{"compound": "Sr₃Ca₃As₄Bi₂", "space_group": "P6̄2m, hexagonal", "method": "PET-OMAD-S+D3(BJ) (machine-learned potential)", "K_0 [GPa]": 44}
{"compound": "NbCdI₄", "space_group": "C2/m, monoclinic", "method": "rev-vdW-DF2", "E_f [eV atom⁻¹]": -0.64}